First-principles data

r2SCAN+rVV10//rev-vdW-DF2 run on cleavage of hydrogen from surface-bound CH3CH2CH2CH, with CH3CH2CH2C and H both staying adsorbed, on θ-CuAl2(001) terminated by aluminum (remark: the same calculation in rev-vdW-DF2 missed its lab check; the surface itself rearranges) finished: transition-state energy relative to the adsorbed reactant = 1.58 eV